{"formula": "TiSb2", "sg": "I4/mcm, no. 140", "case": "Ga-on-Sb substitution, site fraction 1/16", "xc": "SCAN", "density of states within about 0.4 eV of the Fermi level [states/eV per atom]": 0.428}
{"formula": "NbW2CN2", "sg": "P3m1", "case": "Ta substituting for Nb, 1 in 4", "xc": "DFT-PBE", "density of states within about 0.4 eV of the Fermi level [states/eV per atom]": 0.293}
{"formula": "WPt6Al6", "sg": "Cm", "case": "neutral Al vacancy (site 4 of 4), 26-atom cell", "xc": "DFT-PBEsol", "density of states within about 0.4 eV of the Fermi level [states/eV per atom]": 0.413}
{"formula": "CoRu6Mo3", "sg": "P3m1, no. 156", "xc": "DFT-PBEsol", "remark": "doubtful", "density of states within about 0.4 eV of the Fermi level [states/eV per atom]": 0.999}
{"formula": "hexagonal Ti5Si3", "case": "Ga-on-Si substitution, site fraction 1/12", "xc": "DFT-PBEsol", "density of states within about 0.4 eV of the Fermi level [states/eV per atom]": 0.688}
{"formula": "Ni4Fe", "sg": "C2/m, no. 12", "case": "Co-on-Ni substitution, site fraction 1/24", "xc": "DFT-r2SCAN", "density of states within about 0.4 eV of the Fermi level [states/eV per atom]": 0.924, "spin polarisation near the Fermi level [%]": -69.29, "net spin moment of the cell [μB]": 36.44, "largest spin moment on one atom [μB]": 3.135}
{"formula": "CoCuFe4O8", "sg": "F-43m", "xc": "DFT-PBEsol", "density of states within about 0.4 eV of the Fermi level [states/eV per atom]": 0.783, "spin polarisation near the Fermi level [%]": -87.06, "largest spin moment on one atom [μB]": 2.179, "energy of mixing from CuFe2O4 and CoFe2O4 in the I41/amd structure [meV/atom]": -6.511}
{"formula": "Ge3C", "sg": "P3m1, no. 156", "case": "neutral vacant C site, supercell size: 36 atoms", "xc": "GFN1-xTB (tight binding)", "density of states within about 0.4 eV of the Fermi level [states/eV per atom]": 0.220}